Task: estimate the PBE0-D3(BJ)/SMD//B3LYP-D4 result for the wet-etch step in which the Si-O bond of the SiGe oxide model Si(OH)3-OGe(OH)3 is acid-hydrolyzed with aqueous H3O⁺ (3 further explicit waters, etchant at 1 mol/L, associative path) (remark: this method missed its lab check; probably too high, as the hydronium must stay beside the bond).
Answer: Gibbs energy barrier at 25 °C (largest rise from the reactants or any minimum reached first) 85.5 kJ/mol and log10 of the Eyring rate per bond in s⁻¹ (25 °C, 1 mol/L of etchant) -2.2

Q: What does ωB97X-D3(BJ) give for gaseous Sn(OtBu)2⁺ (doublet, cation of: bis(tert-butoxo)tin)?
A: The Hirshfeld charge on the Sn atom is 0.68 e, the least positive Hirshfeld charge on one tert-butoxo ligand is -0.05 e, the most positive Hirshfeld charge on one tert-butoxo ligand is 0.36 e, the Hirshfeld spin population on the Sn atom is 0.02, the lowest Hirshfeld spin population on one tert-butoxo ligand is 0.01 and the highest Hirshfeld spin population on one tert-butoxo ligand is 0.97.

Task: estimate the DFT-r2SCAN result for an O atom (neighbours Zn at 1.92 Å (which has 4 O), In at 2.06 Å (6 O), In at 2.13 Å (6 O), In at 2.23 Å (5 O); 3.37 Å from the defect) at an O vacancy holding one H (charge -1; as H on metal; the missing O was bonded to 1 In and 2 Ga; nearest metals Ga at 1.9 Å, In at 2.0 Å, Ga at 2.7 Å, Zn at 3.1 Å and Zn at 3.3 Å) in amorphous In-Ga-Zn oxide (In:Ga:Zn = 2:1:1) (remark: such values missed their lab check; a learned potential made the glass; it may ionize in a larger cell; metals trap two of the electrons, and in HSE06 such forms are almost never as stable as charge +1).
Answer: quadrupole coupling C_Q of ¹⁷O -1.67 MHz and field-gradient asymmetry η 0.32

Q: What does ωB97M(2)//PBE0-D3(BJ) give for the gas-phase reaction Hf(NMe2)2(OiPr)2 → Hf(NMe2)(OiPr)2 + NMe2 (remark: not checked against measurements)?
A: The bond dissociation enthalpy at 298 K is 383.0 kJ/mol.

Task: estimate the PBEsol ΔSCF on r2SCAN+rVV10 geometries result for a surface Ga atom (bonded to 3 O, and to O of the adsorbate; 1.1 Å below the adsorbate-free surface's top heavy atom) beside the adsorbed product of the step O-AlMe(OiPr)* + H2O → O-Al(OH)(OiPr)* + CH4 (earlier: AlMe2(OiPr) monomer binds at O-H and loses Me as CH4) on amorphous InGaZnO4 with 6.9 OH groups/nm² (coverage 0.86 per nm²) (remark: its lab check passed, but had no case like this; one small patch, and a learned potential made the glass; the surface is metastable, as it has a lower form; its calibration, in a metal, may not carry over; the product may have lower forms).
Answer: core-level Ga 2p3/2 binding energy (from the vacuum level of the adsorbate-free surface, calibrated to one measured line) 1122.29 eV

Task: estimate the DFT-r2SCAN result for a Zn atom (bonded to 3 O; to 4 O without the defect; 2.50 Å from the defect) at an O vacancy holding one H (charge +1; as H on metal; the missing O was bonded to 1 In and 3 Zn; nearest metals Zn at 1.8 Å, In at 2.1 Å, Zn at 2.3 Å, Zn at 2.5 Å and Zn at 3.6 Å) in amorphous In-Ga-Zn-O (In:Ga:Zn = 1:1:2) (remark: not checked against measurements; a learned potential made the glass; without the cell's charged background, about 0.2 eV higher per unit of positive charge; with the core hole its sign may differ).
Answer: initial-state Zn 1s binding-energy shift (relative to its element's mean in the defect-free film) 1.04 eV and initial-state Zn 1s binding-energy shift (relative to the same atom without the defect) 0.94 eV

Task: estimate the ωB97M-V//ωB97X-D3(BJ) result for the reactant complex of the gas-phase insertion InF3 + SiCl2 → In(SiCl2F)F2 (singlet) (remark: not checked against measurements).
Answer: enthalpy at 298 K relative to the separated reactants -162.4 kJ/mol

Task: estimate the ωB97M-V//ωB97X-D3(BJ) result for the gas-phase dissociation In(OMe)2⁻ → In(OMe) + OCH3⁻ (remark: not checked against measurements).
Answer: dissociation energy at 0 K 2.18 eV

Task: estimate the r2SCAN-D4//ωB97X-D3(BJ) result for the gas-phase dissociation InF3(py) → InF2(py) + F (py: pyridine) (remark: not checked against measurements).
Answer: bond dissociation energy at 0 K 4.73 eV

Q: What does r2SCAN+rVV10 give for initially bare Al(110), after adsorbing 1.1 S per nm² (0.90 nm² cell)?
A: The mean Bader charge before the modification (surface Al bonded to 1 S of the added atoms) is -0.07 e, the mean Bader charge after the modification (surface Al bonded to 1 S of the added atoms) is 0.67 e, the mean length of the intact back bonds to Al before the modification (surface Al bonded to 1 S of the added atoms) is 2.789 Å and the mean length of the intact back bonds to Al after the modification (surface Al bonded to 1 S of the added atoms) is 2.843 Å.

Task: estimate the CCSD(T) with measured sublimation enthalpies and rev-vdW-DF2's formation energy of the solid result for the reaction Nb(CH3O)5(g) + 2 SiH4(g) → NbSi2(s) + 5 CO(g) + 23/2 H2(g).
Answer: reaction enthalpy at 298 K 5.36 eV

Q: What does transition-state theory on rev-vdW-DF2//r2SCAN+rVV10 (no better than guessing on published processes) give for the initial uptake of (tert-butyl)phosphine with no inhibitor on H/Si(100)-(2×1) (1 H per dimer atom) vs a-SiO2 (OH density 4.1 nm⁻²) (precursor at 10 Pa) (remark: this method missed its lab check on sticking probabilities; first steps on ideal surfaces, not a film's selectivity; one patch of a glass that a learned potential made; the limits are for a further step that takes 1 s or no time; the slab has a lower form; this approach missed its lab check on selectivity; uptake on SiO2 may be too low)?
A: The lower limit of log10 of the uptake rate on H-terminated Si over that on SiO2 (400 °C) is 4.0, the lower limit of log10 of the uptake rate on H-terminated Si over that on SiO2 (500 °C) is 2.5, the lower limit of log10 of the uptake rate on H-terminated Si over that on SiO2 (600 °C) is 2.3, the upper limit of log10 of the uptake rate on H-terminated Si over that on SiO2 (400 °C) is 9.4, the upper limit of log10 of the uptake rate on H-terminated Si over that on SiO2 (500 °C) is 8.4 and the upper limit of log10 of the uptake rate on H-terminated Si over that on SiO2 (600 °C) is 7.5.

Q: What does r2SCAN with spin–orbit coupling + Boltzmann transport with a constant relaxation time give for LaCu2Si2 [#139] (r2SCAN structure) (remark: the same calculation in r2SCAN missed its lab check on Hall coefficients for a constant mean free path)?
A: The ordinary weak-field Hall coefficient at 295 K (negative if electron-like) (field along a) is 3.19 ×10⁻¹⁰ m³/C, the ordinary weak-field Hall coefficient at 295 K (negative if electron-like) (field along c) is 1.09 ×10⁻¹⁰ m³/C and the ordinary weak-field Hall coefficient at 295 K (negative if electron-like) (averaged over directions) is 2.49 ×10⁻¹⁰ m³/C.

Q: What does ωB97M-V/C-PCM//B3LYP-D4 give for the aqueous cleavage of the Si-O bond of Si(OSi(OH)3)2F-OSi(OH)3 (a cluster model of SiO2) by water (3 further explicit waters, in pure water, associative path) (remark: this method missed its lab check; the change with temperature is unreliable)?
A: The log10 of the Eyring rate per bond in s⁻¹ (80 °C, in pure water) is 1.8 and the log10 of the Eyring rate per bond in s⁻¹ (160 °C, in pure water) is 1.9.

Task: estimate the DD-RSH-CAM result for a sulfur-on-oxygen substitution (SO) in anatase (TiO2) (remark: an unsure finite-size correction).
Answer: transition level above valence band (+6/0) 3.09 eV and transition level below conduction band (+6/0) 1.57 eV

Task: estimate the DFT-r2SCAN result for h-BN-like Al0.67Sc0.33N with 8.33% Ga substitution on the cation sublattice, layers constrained to be planar (stress-free, one quasi-random Al28Sc16Ga4N48 cell).
Answer: lattice constant a 3.437 Å and lattice constant c 4.319 Å